Crystal, Case, Functional, Remark, Segregation energy from the same sort of site in bulk CoSi2 (negative if bound) at the most stable site [eV]
interstitial H at the Σ5 (310)[001] symmetric tilt grain boundary in fluorite CoSi2, 1.12 solute atoms per nm², PBEsol, not checked against measurements; a lower structure may exist, -0.76